With HSE06 hybrid DFT, we obtain for AuPd2Zr2 (0 0 1) (space group Cmcm, #63) (9.7 Å film) (remark: doubtful: it includes the strain energy of another functional's geometry) a surface energy of 1.53 J/m2.
Calculations on Ir8Ru (1 1 0) (space group I4/mmm, #139) (17.2 Å film) with HISS (remark: doubtful: it includes the strain energy of another functional's geometry) yield a surface energy of 3.65 J/m2.
With r²SCAN+D3(BJ), we obtain for Hg2Cd3SeTe4 (1 0 0) (space group Imm2, #44) (9.1 Å film) a surface energy of 0.32 J/m2.
Calculations on α-cristobalite SiO2 (0 0 1) (space group P41212, #92) (8.8 Å film) with optB88-vdW (remark: doubtful: it includes the strain energy of another functional's geometry) yield a surface energy of 1.97 J/m2. When SiO2 (amorphous) is measured, the mean surface energy is 0.27 J/m² (surface enthalpy).
Calculations on BiScS3 (1 0 0) (space group P21/m, #11) (6.1 Å film) with DFT (PBEsol) yield a surface energy of 0.35 J/m2.
With HSE06 hybrid DFT, we obtain for the (010) surface of Co4Ni (space group Immm) (5.2 Å film) (remark: doubtful: it includes the strain energy of another functional's geometry) a surface energy of 1.75 J/m2.
Calculations on CrNb (1 1 0) (space group Pm-3m, #221) (6.5 Å film) with HSE06 hybrid DFT (remark: doubtful: it includes the strain energy of another functional's geometry) yield a surface energy of 1.36 J/m2.
With DFT-LDA, we obtain for BiTl5Te4 (1 1 0) (space group C2/m, #12) (8.8 Å film) (remark: doubtful: it includes the strain energy of another functional's geometry) a surface energy of 0.33 J/m2.
Calculations on stannite HgCu2GeTe4 (1 0 0) (9.2 Å film) with DFT-LDA (remark: doubtful: it includes the strain energy of another functional's geometry) yield a surface energy of 0.66 J/m2.
Calculations on VPbO3Cl (0 0 1) (space group Pnma, #62) (10.7 Å film) with TM (remark: doubtful: it includes the strain energy of another functional's geometry) yield a surface energy of 0.31 J/m2.
Calculations on the (001) surface of Mg4La3 (space group I4/mmm) (16.5 Å film) with MACE-MPA-0 (machine-learned potential) yield a surface energy of 0.67 J/m2.
Calculations on Ni3Pd2 (10-11) (space group R-3m, #166) (4.5 Å film) with DFT (PBEsol) yield a surface energy of 2.17 J/m2.